Calculated properties

Crystal; Symmetry; System; Functional; Remark; Result
cubic Y2O3; Ia-3; Ge on Y's site next to Hf on Y's site, charge -1, spin 1/2, on the Y site with 6 O at a mean 2.28 Å and the Y site with 6 O at a mean 2.28 Å, about C1 symmetry, nucleus: O with 3 Y at 2.14 to 2.21 Å, 3.39 Å from the atom with the most spin; DD-PBE0 on HSE06 geometries; the sign means little, as η is near 1; electric quadrupole interaction constant eQV_zz/h of O-17 1.27 MHz
gaseous SbHBr2; -; name: dibromohydridoantimony; binary-encounter-Bethe (BEB) theory on G0W0 levels//ωB97X-D3(BJ); not checked against measurements; "Maxwellian-averaged ionization rate coefficient at an electron temperature of 2 eV 5.3e-16 m³/s; Maxwellian-averaged ionization rate coefficient at an electron temperature of 3 eV 4.2e-15 m³/s; Maxwellian-averaged ionization rate coefficient at an electron temperature of 5 eV 2.6e-14 m³/s; Maxwellian-averaged ionization rate coefficient at an electron temperature of 10 eV 1.2e-13 m³/s"